DFT results

Y5SbTe4 (space group I4/mmm) / r2SCAN+rVV10 / mean Bader charge (Y) 1.64 e / mean Bader charge (Sb) -1.95 e / mean Bader charge (Te) -1.56 e
C7H2Cl3N (space group P2_1/c) / r2SCAN+rVV10 / mean Bader charge (C) 0.28 e / mean Bader charge (H) 0.13 e / mean Bader charge (N) -1.61 e / mean Bader charge (Cl) -0.19 e
La3PdAl3Ge2 (space group P-62m) / DFT (r2SCAN) / quadrupole coupling size (Pd) 6.88 MHz / highest NQR line (Pd) 2.06 MHz / field gradient Vzz (Al) -1.86 ×10²¹ V/m² / field gradient's asymmetry (Al) 0.29 / quadrupole coupling size (Al) 6.60 MHz / highest NQR line (Al) 1.95 MHz
AgSbAsO6 (space group C2/c) / DFT (r2SCAN) / mean Bader basin volume (Ag) 15.6 Å³ / mean Bader basin volume (Sb) 9.2 Å³ / mean Bader basin volume (As) 5.9 Å³ / mean Bader basin volume (O) 12.8 Å³
lanthanum cobalt aluminum oxide (La3CoAl2O9) (space group P-3m1) / r2SCAN+U shifted to the HSE06 gap / refractive index at long wavelengths 2.11 / electronic permittivity 4.46 / refractive index at 589 nm 2.16 / birefringence at long wavelengths 0.002 / birefringence at 589 nm 0.002 / Abbe number 35
FeSeS (space group P2_1/c) / DFT (r2SCAN) / volume 14.9 Å³ per atom
Sc2Mg2Cu3 intermetallic (space group R-3m) / DFT (r2SCAN) / quadrupole coupling size (Mg) 4.60 MHz / highest NQR line (Mg) 1.38 MHz
C8H12Br4Se (space group P-1) / r2SCAN+rVV10 / formation energy -0.12 eV per atom
Y2Pt9In intermetallic (space group P4/mmm) / DFT (r2SCAN) / reflectance (450 nm) 66 % / reflectance (550 nm) 59 % / reflectance (633 nm) 56 % / reflectance (650 nm) 55 %
LaFeIrGe2 (space group I-4m2) / DFT (r2SCAN) / mean Bader charge (La) 1.55 e / mean Bader charge (Fe) 0.39 e / mean Bader charge (Ir) -1.14 e / mean Bader charge (Ge) -0.40 e
BaYMg2Au4 intermetallic (space group R-3m) / DFT (r2SCAN) / interband ε2 (0.5 eV) 81 / interband ε2 (0.75 eV) 39 / interband ε2 (1 eV) 25 / interband ε2 (1.25 eV) 18 / interband ε2 (1.5 eV) 12 / interband ε2 (2 eV) 11
CaCo2(PO4)2 (space group P-1) / r2SCAN+U / formation energy -2.44 eV per atom